When amorphous W45Si30N25 (melt-quenched) is calculated with GGA-PBEsol (remark: its elements have begun to separate, so it may depend on the cell's size; a learned potential made the glass), the electronic DOS N(εF) per atom is 0.40 states/(eV atom). When a V_O–N complex near the a-Al₂O₃/1L-MoS₂ interface (1.5 Å into the amorphous Al2O3 from interface 1) is calculated with TASK (remark: one site in one model; the glass itself may hold the carrier; includes a wider rearrangement of the stack; its depth differs with its charge; the same calculation in HSE06 missed its lab check), the (+1/0) charge transition level above the VBM of monolayer MoS₂ is 0.21 eV. We ran binary-encounter-Bethe (BEB) theory on Hartree-Fock orbitals with an ωB97M-V threshold on gaseous SnMe3(vinyl) (name: trimethyl(vinyl)tin) (remark: this method missed its lab check) and found that its σ_max (total electron-impact ionization) is 17.7 Å². When the polar Pca2₁ phase of ZrO₂ with 6.25 cat.% Y and 6.25 cat.% V (stress-free, one quasi-random Zr28Y2V2O64 cell, lowest unconstrained path found for polarization reversal in 32 formula units) is calculated with HSE06 on r2SCAN+rVV10 geometries (remark: not checked against measurements; the path passes a structure below both polar states; its saddle is one of uniform reversal), the energy barrier to polarisation reversal, ΔEb is 0.2 meV per formula unit.